Simulation summary

DFT-r2SCAN gives Nb–Bi–Te–O glass (6.8 at.% Nb, 2 at.% Bi, 23.7 at.% Te and 67.5 at.% O) (remark: a learned potential made the glass) a dielectric constant κ (static) of 26.639.

r2SCAN+rVV10 gives Al–Hf–Ta–O glass (19.3 at.% Al, 11.4 at.% Hf, 5 at.% Ta and 64.3 at.% O) (remark: a learned potential made the glass; this method failed its lab check; its conductivities tend to be low) a harmonic (Allen-Feldman) thermal conductivity at 600 K of 1.08 W m⁻¹ K⁻¹.

r2SCAN+rVV10 predicts that Zn–Ga–In–O glass (30.9 at.% Zn, 11.5 at.% Ga, 3.7 at.% In and 53.8 at.% O) (remark: a learned potential made the glass) has an ε∞ of 4.05 and a static dielectric constant κ of 13.2.

DFT-r2SCAN predicts that glassy Ti3TaZr (remark: a learned potential made the glass; some cells are partly ordered) has a harmonic phonon specific heat at 100 K of 0.198 J/(g K), a harmonic phonon specific heat at 150 K of 0.245 J/(g K), a harmonic phonon specific heat at 200 K of 0.266 J/(g K), a harmonic phonon specific heat at 250 K of 0.278 J/(g K), a harmonic phonon specific heat at room temperature of 0.284 J/(g K) and a harmonic phonon specific heat at 400 K of 0.291 J/(g K).